Calculated properties

r2SCAN meta-GGA run on AsScTeY (R3m) finished: lattice constant a = 4.041 Å, lattice constant c = 21.19 Å, ρ_calc = 5.593 g/cm3, mean distance to the closest neighbouring atom = 2.822 Å
r2SCAN meta-GGA run on TaV₁₀Zr (C2/m) finished: volume per atom = 14 Å³ per atom